| Formula | Space group | Case | Method | Remark | Result |
|---|---|---|---|---|---|
| rock salt OZn | Fm-3m, #225 | -0.5% strain applied along the [001] axis | HSE06 | - | lowest optical phonon at the zone centre (negative if imaginary) 228.1 cm⁻¹ |
| RuCuAl | Fmmm | - | SevenNet-0 (machine-learned potential) | doubtful: it relaxed to a cell whose proportions differ from the given one's by over 8% | lowest optical phonon at the zone centre (negative if imaginary) -111.5 cm⁻¹ |
| TaNbBi2 | Pmm2 | -2% biaxial strain in the (010) plane | r²SCAN | - | lowest optical phonon at the zone centre (negative if imaginary) 39.51 cm⁻¹ |
| chalcopyrite ZnGeSb2 | I-42d | +1.5% biaxial strain in the (001) plane | r²SCAN | - | lowest optical phonon at the zone centre (negative if imaginary) 55.75 cm⁻¹ |
| MoSi2-type Ti2Pd | I4/mmm | - | optB86b-vdW | - | lowest optical phonon at the zone centre (negative if imaginary) 155.6 cm⁻¹ |
| CdK2S3SeSn | Cm, #8 | - | PET-MAD-S 1.6 (machine-learned potential) | - | lowest optical phonon at the zone centre (negative if imaginary) 55.07 cm⁻¹ |
| AsBr6Li2Na | R-3, #148 | - | r2SCAN+D3(BJ)-ATM | - | lowest optical phonon at the zone centre (negative if imaginary) 63.58 cm⁻¹; mean electronic relative permittivity 3.920; long-wavelength refractive index (mean over directions) 1.980; birefringence (extraordinary less ordinary index) -0.185 |
| PSc2Se | R-3m, #166 | - | MACE-MPA-0 (machine-learned potential) | - | lowest optical phonon at the zone centre (negative if imaginary) 145.0 cm⁻¹ |
| AlCaGe2In | P3m1, #156 | - | HSE06 | - | lowest optical phonon at the zone centre (negative if imaginary) 66.15 cm⁻¹ |
| InPd5 | R32, #155 | - | HSE06 | - | lowest optical phonon at the zone centre (negative if imaginary) 74.98 cm⁻¹ |
| HfNi5 | Cmmm, #65 | - | SevenNet-0 (machine-learned potential) | - | lowest optical phonon at the zone centre (negative if imaginary) 113.0 cm⁻¹ |
| Br3I2NaTl4 | C2/m, #12 | - | PET-MAD-S 1.6 (machine-learned potential) | - | lowest optical phonon at the zone centre (negative if imaginary) 21.90 cm⁻¹ |
| Cl2SZn2 | P-3m1, #164 | - | rVV10 | - | lowest optical phonon at the zone centre (negative if imaginary) -34.24 cm⁻¹ |
| As2CdSn2 | R-3m, #166 | [11-20], [1-100] shear strain component = +1.5% | LDA | - | lowest optical phonon at the zone centre (negative if imaginary) 62.05 cm⁻¹ |
| Cs2Hg3Pb2S8 | P-1, #2 | - | PBEsol | - | lowest optical phonon at the zone centre (negative if imaginary) 24.31 cm⁻¹ |
| CdMgSe4Zn2 | P-42m, #111 | - | SevenNet-0 (machine-learned potential) | - | lowest optical phonon at the zone centre (negative if imaginary) 56.93 cm⁻¹ |
| AlMgRhTi | F-43m, #216 | - | r²SCAN | - | lowest optical phonon at the zone centre (negative if imaginary) 182.1 cm⁻¹; mean lattice thermal conductivity at 300 K 11.85 W/(m K); mean lattice thermal conductivity at 300 K with a single isotope of each element 12.02 W/(m K) |
| As2In4PSb | I-4, #82 | -1% isotropic strain within the (001) plane | PBEsol | - | lowest optical phonon at the zone centre (negative if imaginary) 46.09 cm⁻¹ |
| AlCrNiTi | F-43m, #216 | +1.2% strain applied along the [001] axis | HSE06 | - | lowest optical phonon at the zone centre (negative if imaginary) 142.9 cm⁻¹ |
| AsCuIn2Se2 | I-4m2, #119 | - | PBEsol | - | lowest optical phonon at the zone centre (negative if imaginary) 42.08 cm⁻¹; mean lattice thermal conductivity at 300 K 7.513 W/(m K); lattice thermal conductivity across the c axis at 300 K 8.211 W/(m K); mean lattice thermal conductivity at 300 K with a single isotope of each element 7.551 W/(m K) |
| NiAs-type AlP | P63/mmc, #194 | pressure: 8 GPa | LDA | - | lowest optical phonon at the zone centre (negative if imaginary) 225.8 cm⁻¹ |
| MoRu4Co | R3 | -0.8% biaxial strain in the (0001) plane | PBEsol | - | lowest optical phonon at the zone centre (negative if imaginary) 154.3 cm⁻¹ |
| AsBCa3O3 | P63/mmc, #194 | - | r²SCAN | - | lowest optical phonon at the zone centre (negative if imaginary) 81.94 cm⁻¹; mean electronic relative permittivity 4.744; long-wavelength refractive index (mean over directions) 2.178; birefringence (extraordinary less ordinary index) -0.124 |
| ZnTiO3 | Pnma | on the lattice of ZnZrO3 | r²SCAN | - | lowest optical phonon at the zone centre (negative if imaginary) -249.8 cm⁻¹; long-wavelength refractive index (mean over directions) 2.522 |